Computed values

one H2 molecule on free-standing monolayer 1H-MoS2 with O in place of one S of the upper face, in its physisorption well on the upper side
functional: r2SCAN+rVV10
maximum displacement d_max of any atom in the sheet: 0.01 Å
total spin magnetic moment: 0.00 Bohr magnetons

RhH(PF3)4(g)/AlH(CH3)2(g) process that deposits one formula unit of solid RhAl and evolves 4 PF3(g) and 2 CH4(g)
functional: rev-vdW-DF2
remark: this method missed its lab check, putting depositions too far uphill
reaction energy without zero-point or thermal corrections: -2.04 eV
reaction Gibbs energy at 200 °C with all gaseous species at partial pressures of 1 bar: -4.63 eV
reaction Gibbs energy at 300 °C with all gaseous species at partial pressures of 1 bar: -5.15 eV
reaction Gibbs energy at 400 °C with all gaseous species at partial pressures of 1 bar: -5.65 eV

the gas-phase reaction Rh(MeCp)(cod) + NH3 → Rh(NH2)(cod) + MeCpH, cod: 1,5-cyclooctadiene
functional: transition-state theory on ωB97M(2)//PBE0-D3(BJ)
remark: not checked against measurements; the saddle lies below the separated products; the barrier from the reactants' complex may be much higher
base-10 logarithm of the per-molecule reaction rate in s⁻¹ at 200 °C and p(co-reactant) = 100 Pa: -17.1
base-10 logarithm of the per-molecule reaction rate in s⁻¹ at 300 °C and p(co-reactant) = 100 Pa: -13.0
base-10 logarithm of the per-molecule reaction rate in s⁻¹ at 400 °C and p(co-reactant) = 100 Pa: -10.7

3C-CSi, Li substituting for Si (LiSi)
functional: HSE
remark: a charge may not be stable
lowest thermodynamically stable charge state: -3 e

gaseous Sc(SiH3)2, name: bis(silyl)scandium
functional: ωB97M-V//ωB97X-D3(BJ)
remark: not checked against measurements; a ground state's spin is unsure; spin-contaminated
adiabatic electron affinity: 1.45 eV

ordered Hf0.5Zr0.5O2 (Pc), H–O complex (H(i)–O(i)), polar orthorhombic phase, Hf and Zr in alternate (001) planes, charge -1, at a 3-fold site of O, C1 symmetry, local vibrational mode: the 3rd highest of 3 found about its light atoms, a bend or wag of H across its bond to O
functional: RPBE at r2SCAN's lattice
remark: further local modes may be missing
harmonic vibrational frequency: 902 cm⁻¹

bare (10-10) face of AlN, reacted NF3 (split into N (on N) and 3 × F (on Al)), θ = 1.08 nm⁻²
functional: r2SCAN on r2SCAN+rVV10 geometries
remark: other products may be lower
ΔE_vac (adsorbate-covered minus adsorbate-free surface): 1.75 eV

β-Si3N4(0001) with surface densities of 6.0 nm⁻² for NH2 and 6.0 nm⁻² for NH, band of the N-N stretch of NH2 bonded to N (mixed with the skeletal bend at Mo bonded to four F and two N; one mode per cell) at the reacting site after the step N-MoF5* + N2H4 → N-MoF4(NHNH2)* + HF (earlier: MoF6 binds at N-H and loses F as HF; one surface proton had also moved), computational cell 1.5 nm² in area
functional: GGA-PBEsol
remark: not checked against measurements; the product may have lower forms
surface-normal component of the infrared intensity per cell: 15 km/mol

HBr-mediated Mo–O bond scission in the MoO3 model cluster MoO2(OH)-OMoO2OH in water, microsolvated by 3 additional H2O, c(preassociated etchant) = 1 mol/L, entering ligand first adds to the metal center
functional: r2SCAN-D4/SMD//B3LYP-D4
remark: this method missed its lab check; includes the metal's uptake of water; the metal may hold too few waters; forms with a further bridge, which can be much lower, were left out
Gibbs free energy of the reactant complex relative to the separated reactants at 25 °C: -5.7 kJ mol⁻¹
Gibbs free energy of the first transition state (Mo-Br bond formation) relative to the separated reactants at 25 °C: 18.3 kJ mol⁻¹
G_rel of the intermediate after coordination of a new non-water ligand to the metal and before bond cleavage (25 °C, reference: separated reactants): 12.5 kJ mol⁻¹
ΔG(separated reactants → product complex) at 25 °C: 15.0 kJ mol⁻¹

Si (Fd-3m), under uniaxial tension along [100], all other stress components relaxed
functional: r²SCAN
lateral strain ε_lat normal to the plane containing the load axis and [010] at 1% longitudinal tensile strain: -0.3 %
lateral strain ε_lat normal to the plane containing the load axis and [010] at 2.5% longitudinal tensile strain: -0.6 %
lateral strain ε_lat normal to the plane containing the load axis and [010] at 5% longitudinal tensile strain: -1.2 %
lateral strain ε_lat normal to the plane containing the load axis and [010] at 7.5% longitudinal tensile strain: -1.7 %
lateral strain ε_lat normal to the plane containing the load axis and [010] at 10% longitudinal tensile strain: -2.1 %
lateral strain ε_lat normal to the plane containing the load axis and [010] at 12.5% longitudinal tensile strain: -2.5 %

hexafluorobutadiene adsorbed on dried amorphous SiO2, with strained, exposed Si and 1.4 free OH per nm², associative (non-dissociative) adsorption at 0.69 nm⁻²
functional: HSE06-D3//r2SCAN+rVV10
remark: the same calculation in r2SCAN+rVV10 missed its lab check; one small patch, and a learned potential made the glass; the surface is metastable, as it has a lower form; at best metastable, as a reacted form is lower in r2SCAN+rVV10
adsorption energy E_ads (negative = exothermic): -0.48 eV

C substituting for N in free-standing single-layer h-BN
functional: r2SCAN+rVV10 + SOC
remark: the conduction band edge is a weakly bound state; such values missed their lab check
trap depth E_c − E_t (+/0): 5.86 eV
trap depth E_c − E_t (0/-): 2.65 eV

solid Hf(C12H26N2O2)(OiPr)2 (C12H26N2O2 has SMILES CN(CCN(C)CC(C)(C)[O-])CC(C)(C)[O-]), molecular crystal, space group P-1, 2 formula units per primitive cell, hypothetical packing copied from the Ti analogue
functional: PBE0-D4//rev-vdW-DF2
remark: the same calculation in rev-vdW-DF2 missed its lab check on differences between like compounds
static-lattice sublimation energy: 101.7 kJ mol⁻¹
estimated sublimation enthalpy ΔH_sub at 298 K (static ΔE_sub − 2RT): 96.7 kJ mol⁻¹
ΔE_disp (D4 part of the static sublimation energy): 116.1 kJ mol⁻¹

interstitial nitrogen just below the silicon-terminated (112) surface of tetragonal MoSi2, N coverage of 1.2 atoms/nm², most favorable site 2.15 to 4.3 Å beneath the surface
functional: rev-vdW-DF2
height of the nitrogen atom over the uppermost atoms of the pristine surface: -3.41 Å
shortest N–Si distance: 1.76 Å
shortest N–Mo distance: 2.00 Å
Bader net atomic charge Q(N): -1.96 e

amorphous oxide of Ga and Zn in the atomic ratio 2:1, O atom (bonded to 3 Ga; 2.58 Å from the defect) at an O vacancy holding two H (charge +2; as one H on metal and a hydroxyl; the missing O was bonded to 3 Ga; nearest metals Ga at 1.6 Å, Ga at 2.0 Å, Ga at 2.7 Å, Ga at 3.4 Å and Ga at 3.4 Å)
functional: r²SCAN
remark: such values missed their lab check; a learned potential made the glass; includes a lasting rearrangement of the glass
¹⁷O NMR quadrupolar coupling parameter C_Q: 5.72 MHz
EFG asymmetry parameter η: 0.19

Si–H bond breaking by F⁻ attack on Si(GeH3)(SiH3)(OH)-H in water (cluster model for SiGe), associative attack at 1 molar etchant, with 3 more water molecules included explicitly
functional: r2SCAN-D4/SMD//B3LYP-D4
remark: this method missed its lab check
activation free energy at 25 °C (largest rise from the reactants or any earlier minimum): 72.3 kJ mol⁻¹
log10 of the reaction rate per bond in 1/s from the Eyring equation at 25 °C with 1 M etchant: 0.1

gaseous CF3OO⁺, triplet, in loosely held pieces, cation of: trifluoromethylperoxyl radical
functional: ωB97M-V//ωB97X-D3(BJ)
remark: the singlet is spin-contaminated, so the true gap is probably about twice this
singlet–triplet splitting ΔE_ST (singlet minus triplet, no ZPE): 0.52 eV

low-density amorphous structure of InGaZnO4 at 5.53 grams per cubic centimetre, O vacancy (charge +1; the missing O was bonded to 2 In and 1 Ga; nearest metals In at 2.0 Å, Ga at 2.0 Å, In at 2.7 Å, Ga at 2.9 Å and Zn at 3.3 Å)
functional: HSE
remark: not checked against measurements; a learned potential made the glass
energy relative to the average of the states with one more and one fewer electron (positive means this form is never stable): 0.59 eV

gas-phase reaction S(OiPr)2 → S(OH)(OiPr) + propene
functional: transition-state theory on r2SCAN-D4//PBE0-D3(BJ)
remark: not checked against measurements
log10(k∞/s⁻¹) at 200 °C: -6.1
log10(k∞/s⁻¹) at 300 °C: -2.5
log10(k∞/s⁻¹) at 400 °C: 0.0

AsGa (F-43m), ordered alloy with Mg on 1 of 8 Ga sites, F-43m Ga7MgAs8 cell, zero net charge, [111] tensile loading, transverse and shear stresses relaxed
functional: r²SCAN
true stress at 14.4% tensile strain: 11.3 GPa
true stress at 15% tensile strain: 11.2 GPa
true stress at 15.6% tensile strain: 11.2 GPa
true stress at 16.2% tensile strain: 10.1 GPa
true stress at 17.5% tensile strain: 6.98 GPa

the gas-phase dissociation MoBr(CO)⁺ → MoBr + CO⁺
functional: ωB97M-V//ωB97X-D3(BJ)
remark: not checked against measurements
E_diss at 0 K: 7.63 eV

the gas-phase dissociative electron attachment e⁻ + AlOF → AlO + F⁻
functional: PBE0-D3(BJ)//ωB97X-D3(BJ)
remark: not checked against measurements
minimum energy thermochemically required for the reaction at 0 K: 2.45 eV

Mg-Ti co-doped h-BN-like AlN (8.33% Mg, 8.33% Ti of cation sites), constrained to be planar, 0 GPa, Al40Mg4Ti4N48 quasirandom supercell, single configuration
functional: r²SCAN
remark: the same calculation in HSE06 missed its lab check
theoretical energy gap (counting any defect levels): 1.56 eV

GaPPd5 (P4/mmm), crystal structure from r2SCAN
functional: HSE06 + Boltzmann transport with a constant relaxation time
remark: the same calculation in r2SCAN missed its lab check on Hall coefficients for a constant mean free path; the lattice has imaginary phonons at 295 K in one or more functionals; the mean Hall coefficient's sign depends on the scattering that is assumed
low-field Hall coefficient R_0 for H ∥ a at T = 295 K: 3.76 ×10⁻¹⁰ m³/C
low-field ordinary Hall coefficient R_H at 295 K for B ∥ c: 0.385 ×10⁻¹⁰ m³/C
low-field ordinary Hall constant at 295 K, averaged over field directions (positive if hole-like): 2.63 ×10⁻¹⁰ m³/C

Cu impurity in the coherent twin boundary (Σ3 [1-10](111) symmetric tilt) of FCC Rh, substitutional at Rh site, 1.33 solute atoms/nm²
functional: r2SCAN + Landauer transport
remark: this method missed its lab check on pure metals' clean boundaries; may not be converged
RA_doped − RA_clean: 0.0603 fΩ m²
ASR (area-specific resistance): 0.134 fΩ m²
mean electron reflection probability: 22.9 %
Landauer–Büttiker conductance per unit area: 1.707 ×10¹⁵ S/m²

the gas-phase abstraction MoI4 + SiH3 → MoI3 + SiH3I
functional: transition-state theory with Eckart tunneling on ωB97M-V//ωB97X-D3(BJ)
remark: not checked against measurements; in ωB97M-V at 300 °C it's limited by collisions, so only an upper bound; overstated, as the saddle lies below the reactants
log10 rate constant (cm3 molecule-1 s-1, 100 °C, high-P limit): -9.4
log10 rate constant (cm3 molecule-1 s-1, 200 °C, high-P limit): -9.3
log10 rate constant (cm3 molecule-1 s-1, 300 °C, high-P limit): -9.3
log10 rate constant (cm3 molecule-1 s-1, 400 °C, high-P limit): -9.3

substitutional Al on the Ti site in amorphous TiB2, averaged over sites
functional: RPBE on r2SCAN geometries
remark: not checked against measurements; a learned potential made the glass; sites were chosen for an easy hop of the host's atom
binding energy to a neighboring Ti vacancy (positive = attractive): 0.11 eV

polar orthorhombic (Pca21) Hf0.5Zr0.5O2 with Al on 6.25% of the cation sites and Ta on 6.25% of the cation sites, (001) film at -2% biaxial strain, one quasi-random Hf14Zr14Al2Ta2O64 cell
functional: r²SCAN
remark: not checked against measurements
one third of the trace of the static dielectric tensor at fixed strain: 22.2
through-thickness static dielectric constant at fixed strain: 24.3
average high-frequency dielectric constant ε_∞: 4.86
static dielectric tensor component ε_11 at fixed strain, with 1 along the long axis a: 19.3
low-frequency dielectric constant along [010], clamped cell: 23.0
static relative permittivity ε_r along the polar c-axis at constant strain: 24.3

TaF5 + Al(N(CH3)2)3 → Ta(N(CH3)2)F4 + Al(N(CH3)2)2F (ligand exchange, gas phase)
functional: r2SCAN-D4//ωB97X-D3(BJ)
remark: not checked against measurements
ΔH_rxn at 298 K: -50.9 kJ mol⁻¹

surface reaction CH2CHO_ads → CH2CO_ads + H_ads on single-crystal Ir(111)
functional: r2SCAN+rVV10//rev-vdW-DF2
remark: not checked against measurements
ΔE_rxn (species adsorbed separately): -0.45 eV

the reaction Al(acac)(CH3)* → Al(CH3)* + acac* on Cu(111), acac: acetylacetonate
functional: r2SCAN+rVV10//rev-vdW-DF2
remark: the same calculation in rev-vdW-DF2 missed its lab check
energy barrier for the surface reaction from the adsorbed initial state: 1.86 eV

unimolecular decomposition of WH2Cl3(g) to WH2Cl2(g) and Cl(g)
functional: CCSD(T)//ωB97X-D3(BJ)
remark: not checked against measurements; a structure keeps a stray imaginary mode
D_0: 3.56 eV